Q: What does HSE06 ΔSCF on r2SCAN+rVV10 geometries give for a C atom (bonded to 3 H and C) of intact adsorbed HexSH on hydroxylated m-HfO₂(1̄11) slab with 2.3 singly coordinated and 2.3 bridge-bonded OH groups per nm² of surface (coverage 0.76 per nm²) (remark: its lab check passed, but had no case like this)?
A: The binding energy Eb of the carbon 1s level with respect to the vacuum level of the surface without adsorbates (calibrated to one measured line) is 289.70 eV.

Q: What does PBEsol ΔSCF on r2SCAN+rVV10 geometries give for a C atom (in a molecule with no bond to the surface; bonded to 2 C and S) of intact adsorbed PhSH on a-SiO₂ (4.1 OH/nm²) (coverage 0.69 per nm²) (remark: its lab check passed, but had no case like this; one small patch, and a learned potential made the glass; the surface is metastable, as it has a lower form)?
A: The binding energy Eb of the carbon 1s level with respect to the vacuum level of the surface without adsorbates (calibrated to one measured line) is 290.64 eV.

Q: What does r2SCAN ΔSCF on r2SCAN+rVV10 geometries give for a C atom (bonded to 3 H and In; one of 3 alike) of intact adsorbed InMe3 on OH/H-terminated Si(100)-(2×1) (one of each per dimer, all OH on the same side of the dimer row) (coverage 0.85 per nm²) (remark: its lab check passed, but had no case like this)?
A: The binding energy Eb of the carbon 1s level with respect to the vacuum level of the surface without adsorbates (calibrated to one measured line) is 287.50 eV.

Task: estimate the r2SCAN ΔSCF on r2SCAN+rVV10 geometries result for a C atom (bonded to 3 H and Si; one of 4 alike) of intact adsorbed SiMe3(NHSiMe3) on bare Mo(110) (coverage 0.89 per nm²) (remark: its lab check passed, but had no case like this; the hole is probably overscreened in this small cell; a charge-transfer final state, so the main line may lie higher).
Answer: BE(C 1s) relative to the Fermi edge with single-line experimental calibration 285.08 eV